DFT results

compound  symmetry  theory  result
Na₂LaCeSe₄  P2/m  HSE  theoretical least direct gap 2.86 eV
CaSn(AsO4)2  C2/m  r²SCAN  gap slope with pressure 51.9 meV/GPa; theoretical gap slope with log volume -2.81 eV; theoretical least direct gap slope with log volume -3.03 eV; hydrostatic bulk modulus 54.2 GPa
Sc₂Te₂S₂O₁₃  P1̄  r²SCAN  elastic constant (C24) 0.0 GPa; elastic constant (C25) -3.3 GPa; elastic constant (C26) 11.4 GPa; elastic constant (C34) -6.5 GPa; elastic constant (C35) -8.3 GPa; elastic constant (C36) 9.7 GPa
CaMg₂Ti₂O₇  Imm2  r²SCAN  electron mass (along a) 0.89 m_e; electron mass (along c) 8.5 m_e; electron mass (along b) 12 m_e
Sc₈PdAg₂  C2/m  r²SCAN  mean Bader charge (Sc) 1.20 e; mean Bader charge (Pd) -3.48 e; mean Bader charge (Ag) -3.06 e
C7H4O2SZn  C2/c  r2SCAN+rVV10  nearest neighbours (H–C) 1.08 Å; nearest neighbours (C–O) 1.26 Å; nearest neighbours (C–C) 1.38 Å; nearest neighbours (C–S) 1.78 Å; nearest neighbours (Zn–O) 1.98 Å
Ba4PtAu2  C2/m  r²SCAN  bulk modulus 24 GPa
RbK2GdF6  C2/m  r²SCAN  energy of formation -3.50 eV/atom